Simulation summary

alpha-quartz O₂Si (P3₂21), C_O defect, in the q = -2 charge state; r2SCAN (remark: such values missed their lab check); O 1s binding-energy shift from the defect-free crystal in the initial-state approximation (average of 2 atoms 1.7 Å from the defect center) -2.16 eV; defect-induced change in the 1s binding energy of one oxygen atom 1.8 Å from the center of the defect (initial-state model, relative to the perfect crystal) -2.01 eV; defect-induced change in the 1s binding energy of one oxygen atom 3.2 Å from the center of the defect (initial-state model, relative to the perfect crystal) -1.91 eV; initial-state O 1s core-level binding-energy shift relative to the perfect crystal (single atom 3.3 Å from the defect center, lower value of the 2 inequivalent sites at that distance) -5.12 eV; initial-state O 1s core-level binding energy shift relative to the pristine crystal for an atom 3.3 Å from the defect center (higher value of 2 inequivalent site types at that distance) -1.80 eV; defect-induced change in the 1s binding energy of one oxygen atom 3.7 Å from the center of the defect (initial-state model, relative to the perfect crystal) -1.78 eV
InGaZnO4 (P2/m), interstitial O, Ga and Zn ordered in rows, charge 0, on the O site with 1 Ga at 1.94 Å and 3 In at 2.21 to 2.23 Å; r2SCAN (remark: such values missed their lab check); defect-induced change in the 1s binding energy of one oxygen atom 0.0 Å from the center of the defect (initial-state model, relative to the perfect crystal) 1.37 eV; defect-induced change in the 1s binding energy of one oxygen atom 1.5 Å from the center of the defect (initial-state model, relative to the perfect crystal) 1.25 eV; defect-induced change in the 1s binding energy of one oxygen atom 2.5 Å from the center of the defect (initial-state model, relative to the perfect crystal) -0.10 eV; O 1s binding-energy shift from the defect-free crystal in the initial-state approximation (average of 4 atoms 2.9 Å from the defect center) -0.03 eV; O 1s binding-energy shift from the defect-free crystal in the initial-state approximation (average of 2 atoms 3.1 Å from the defect center) 0.16 eV; defect-induced change in the 1s binding energy of one oxygen atom 3.4 Å from the center of the defect (initial-state model, relative to the perfect crystal) -0.01 eV
HfO₄Zr (Pc), Hᵢ–Hᵢ, defect with net charge -2 in the polar orthorhombic polymorph, (001) planes occupied alternately by hafnium and zirconium; r2SCAN (remark: such values missed their lab check); initial-state O 1s core-level binding-energy shift relative to the perfect crystal (single atom 2.0 Å from the defect center, lower value of the 2 inequivalent sites at that distance) -0.41 eV; initial-state O 1s core-level binding energy shift relative to the pristine crystal for an atom 2.0 Å from the defect center (higher value of 2 inequivalent site types at that distance) -0.28 eV; defect-induced change in the 1s binding energy of one oxygen atom 2.4 Å from the center of the defect (initial-state model, relative to the perfect crystal) -0.18 eV; defect-induced change in the 1s binding energy of one oxygen atom 2.7 Å from the center of the defect (initial-state model, relative to the perfect crystal) -0.36 eV; defect-induced change in the 1s binding energy of one oxygen atom 2.8 Å from the center of the defect (initial-state model, relative to the perfect crystal) -0.40 eV; defect-induced change in the 1s binding energy of one oxygen atom 2.9 Å from the center of the defect (initial-state model, relative to the perfect crystal) -0.44 eV
baddeleyite-type HfO₂, Hᵢ–Si_Hf, in the q = +1 charge state; r2SCAN (remark: such values missed their lab check); defect-induced change in the 1s binding energy of one oxygen atom 3.2 Å from the center of the defect (initial-state model, relative to the perfect crystal) 0.25 eV; defect-induced change in the 1s binding energy of one oxygen atom 3.4 Å from the center of the defect (initial-state model, relative to the perfect crystal) 0.28 eV; defect-induced change in the 1s binding energy of one oxygen atom 4.0 Å from the center of the defect (initial-state model, relative to the perfect crystal) 0.58 eV